* monoclinic Zn3IrNi6 (P2_1/m): r²SCAN mean Bader charge (Ni) -0.06 e, mean Bader charge (Ir) -0.38 e, mean Bader charge (Zn) 0.24 e